First-principles data

Crystal & Symmetry & Functional & Result \\
\hline
InLiO₄Si olivine & - & r²SCAN shifted to the HSE06 gap & refractive index n (λ → ∞) 1.72; high-frequency dielectric constant ε_∞ 2.97; real part of the complex refractive index at 589 nm 1.74; optical anisotropy Δn in the long-wavelength limit 0.016; birefringence (λ = 589 nm) 0.017; Abbe number 56 \\
K3La2PuS6 & C2/m & r²SCAN+rVV10 shifted to the HSE06 gap & refractive index n (λ → ∞) 2.05; high-frequency dielectric constant ε_∞ 4.22; real part of the complex refractive index at 589 nm 2.12; optical anisotropy Δn in the long-wavelength limit 0.134; birefringence (λ = 589 nm) 0.162; Abbe number 20 \\
DyUSe4 & C2/m & r²SCAN+rVV10 shifted to the HSE06 gap & refractive index n (λ → ∞) 2.72; high-frequency dielectric constant ε_∞ 7.41; real part of the complex refractive index at 589 nm 3.40; optical anisotropy Δn in the long-wavelength limit 0.368; birefringence (λ = 589 nm) 0.756; direct absorption onset at α = 1 μm⁻¹ 1.84 eV \\
LaCoN3 & P-1 & r²SCAN shifted to the HSE06 gap & refractive index n (λ → ∞) 3.66; high-frequency dielectric constant ε_∞ 13.4; real part of the complex refractive index at 589 nm 4.20; optical anisotropy Δn in the long-wavelength limit 1.917; birefringence (λ = 589 nm) 2.891; direct absorption onset at α = 1 μm⁻¹ 1.19 eV \\